DFT results

With DFT-r2SCAN, we obtain for Ta5CrRu4 in P4/mmm, tetragonal a N(EF) with SOC of 0.42 per eV per atom and an E_coh with spin-orbit coupling of 6.88 eV atom⁻¹. With r2SCAN+rVV10, we obtain for NiCr2Te2 in Ibam, orthorhombic a N(EF) with SOC of 0.22 per eV per atom. Calculations on WFeIr2 in I4/mmm with DFT-r2SCAN yield a N(EF) with SOC of 0.53 per eV per atom and an E_coh with spin-orbit coupling of 6.49 eV atom⁻¹. With DFT-r2SCAN, we obtain for Hf2AuC in Cmcm, orthorhombic a N(EF) with SOC of 0.49 per eV per atom. With DFT-r2SCAN, we obtain for SrHfPt in P4/nmm, tetragonal a N(EF) with SOC of 0.84 per eV per atom. Calculations on ScPtZn2 in Fm-3m, cubic with DFT-r2SCAN yield a N(EF) with SOC of 0.32 per eV per atom and an E_coh with spin-orbit coupling of 3.74 eV atom⁻¹. Calculations on Cs2NaOs3O12 in R-3m, rhombohedral with DFT-r2SCAN yield a N(EF) with SOC of 0.14 per eV per atom. Calculations on MgIr3 in Cmmm, orthorhombic with DFT-r2SCAN yield a N(EF) with SOC of 0.82 per eV per atom and an E_coh with spin-orbit coupling of 5.44 eV atom⁻¹. With r2SCAN+U, we obtain for Ca2FePtO6 in C2/m, monoclinic a N(EF) with SOC of 0.48 per eV per atom. Calculations on Pu5Ga3 in I4/mcm, tetragonal with DFT-r2SCAN yield a N(EF) with SOC of 1.25 per eV per atom. With DFT-r2SCAN, we obtain for NbNiIrAl in I-4m2 a N(EF) with SOC of 0.14 per eV per atom and an E_coh with spin-orbit coupling of 5.84 eV atom⁻¹. With DFT-r2SCAN, we obtain for TaRh3Zn2 in P4/mmm, tetragonal a N(EF) with SOC of 0.29 per eV per atom and an E_coh with spin-orbit coupling of 4.94 eV atom⁻¹. With DFT-r2SCAN, we obtain for LaRhPtGe2 in P4/nmm, tetragonal a N(EF) with SOC of 0.39 per eV per atom. With DFT-r2SCAN, we obtain for LaIrGa6 in P4/mmm, tetragonal a N(EF) with SOC of 0.36 per eV per atom. With DFT-r2SCAN, we obtain for Nb2WRh in P4/mmm a N(EF) with SOC of 0.84 per eV per atom and an E_coh with spin-orbit coupling of 6.60 eV atom⁻¹. With DFT-r2SCAN, we obtain for Ba2SrAu in Cmcm, orthorhombic a N(EF) with SOC of 0.95 per eV per atom. With DFT-r2SCAN, we obtain for Ti8Ir7Al15 in Imm2, orthorhombic a N(EF) with SOC of 0.46 per eV per atom and an E_coh with spin-orbit coupling of 5.42 eV atom⁻¹. With DFT-r2SCAN, we obtain for Y3Mg3AuAl2 in P-62m, hexagonal a N(EF) with SOC of 0.42 per eV per atom. With r2SCAN+rVV10, we obtain for Ca2ZnSb2 in Ibam, orthorhombic a N(EF) with SOC of 0.06 per eV per atom. Calculations on TaMnIr2 in P4/mmm, tetragonal with DFT-r2SCAN yield a N(EF) with SOC of 0.53 per eV per atom and an E_coh with spin-orbit coupling of 6.48 eV atom⁻¹. Calculations on TiIr4Zn2Ga in P4/mmm, tetragonal with DFT-r2SCAN yield a N(EF) with SOC of 0.18 per eV per atom. With r2SCAN+rVV10, we obtain for Rb4PaU3Te8 in R-3m, rhombohedral a N(EF) with SOC of 0.42 per eV per atom. With DFT-r2SCAN, we obtain for kappa-Hf9Mo4S a N(EF) with SOC of 0.73 per eV per atom. Calculations on In6GaBi2 in C2/m, monoclinic with r2SCAN+rVV10 yield a N(EF) with SOC of 0.44 per eV per atom. With r2SCAN+rVV10, we obtain for AuBi in P63/mmc, hexagonal a N(EF) with SOC of 0.40 per eV per atom. Calculations on Pt2InTe3 in P-3m1 with r2SCAN+rVV10 yield a N(EF) with SOC of 0.27 per eV per atom. With DFT-r2SCAN, we obtain for TaCrNi14 in P4/mmm a N(EF) with SOC of 1.20 per eV per atom and an E_coh with spin-orbit coupling of 4.73 eV atom⁻¹. With DFT-r2SCAN, we obtain for Ra2ScReO6 in Fm-3m, cubic a N(EF) with SOC of 0.37 per eV per atom. Calculations on MgPtCu4 in F-43m, cubic with DFT-r2SCAN yield a N(EF) with SOC of 0.37 per eV per atom and an E_coh with spin-orbit coupling of 3.94 eV atom⁻¹. With r2SCAN+rVV10, we obtain for Cs3Dy2US6 in C2/m, monoclinic (remark: 4f levels left out) a N(EF) with SOC of 0.13 per eV per atom. With r2SCAN+rVV10, we obtain for PdTe2 in Pnma, orthorhombic a N(EF) with SOC of 0.41 per eV per atom. With DFT-r2SCAN, we obtain for Ba3Sr3Au4 in Amm2, orthorhombic a N(EF) with SOC of 0.74 per eV per atom.